{"compound": "LiCa3ErO5", "space_group": "I-4", "method": "DFT (r2SCAN)", "volume per atom [Å³ per atom]": 13.1}
{"compound": "Zr3N", "space_group": "P6322", "system": "(20-21) surface", "method": "DFT-LDA", "WF [eV]": 3.37}
{"compound": "GaTeBr", "space_group": "P3m1", "method": "r²SCAN+D4", "magnetization M [μB/atom]": 0.00}
{"compound": "Ga₂SnO₄(100)", "space_group": "Ama2", "method": "DFT (r2SCAN)", "surface energy [J/m2]": 0.75}
{"compound": "Co5Si", "space_group": "P63/mmc", "method": "DFT (r2SCAN)", "magnetization M [μB/atom]": 1.25}
{"compound": "Mg₉Zn₂O₁₀(OH)F", "space_group": "R3̄m", "method": "r²SCAN+rVV10", "theoretical energy gap [eV]": 3.17}
{"compound": "BaAcSiO₃N(001)", "space_group": "Pnma", "method": "DFT (r2SCAN)", "surface energy [J/m2]": 0.71}
{"compound": "AgRh₂F₇", "space_group": "Imma", "method": "DFT (r2SCAN)", "theoretical energy gap [eV]": 0.33}
{"compound": "TiGaSb", "space_group": "P4/nmm", "method": "DFT (r2SCAN)", "theoretical density [g/cm^3]": 6.88, "E_coh [eV atom⁻¹]": 3.70, "D(EF) [per eV per atom]": 0.71}
{"compound": "Mg₃Cu₂", "space_group": "P4₁32", "method": "DFT-LDA", "G-modulus [GPa]": 35, "modulus of elasticity in tension [GPa]": 90}
{"compound": "Rb2PtSe2", "space_group": "Immm", "method": "G0W0 with spin-orbit coupling", "theoretical energy gap [eV]": 2.40}
{"compound": "Re3TcGa2Al2Si4", "space_group": "P4mm", "system": "(110) surface", "method": "DFT (r2SCAN)", "surface energy [J/m2]": 2.82}
{"compound": "InAlO₃", "space_group": "Pna2₁", "method": "hybrid DFT (HSE06)", "Nv*K* (electrons, HSE06)": 1, "HSE06 electron effective mass along the lightest direction [m_e]": 0.31, "me* (HSE06, heaviest direction) [m_e]": 0.32, "minimum vertical separation between the two lowest conduction bands near the CBM (HSE06) [eV]": 2.05, "assured electron complexity factor (HSE06)": 1, "assured electron density-of-states effective mass (HSE06) [m_e]": 0.31}
{"compound": "Mg₉Co₃Ga₄O₉", "space_group": "P4/mmm", "method": "DFT (r2SCAN)", "G-modulus [GPa]": 106, "modulus of elasticity in tension [GPa]": 260}
{"compound": "CdZn₃As₂Cl₂", "space_group": "Pmc2₁", "method": "r²SCAN+rVV10", "theoretical density [g/cm^3]": 4.68, "energy above the convex hull of competing phases [meV atom⁻¹]": 22, "E_coh [eV atom⁻¹]": 2.53}
{"compound": "Ba₇LaMnNb₁₅O₄₈", "space_group": "P1", "method": "DFT (r2SCAN)", "G-modulus [GPa]": 49, "modulus of elasticity in tension [GPa]": 127}